Calculated properties

[PBE0-D3(BJ)//ωB97X-D3(BJ)] gas-phase reaction CH3CH2OH + SiH(NH2)3 → H2 + Si(NH2)3(OCH2CH3), second reactant: a molecular model of a hydride on nitride; surface modeled: silicon nitride (remark: not checked against measurements): 298 K activation enthalpy for the singlet channel measured from the separated-reactant asymptote = 94.6 kJ mol⁻¹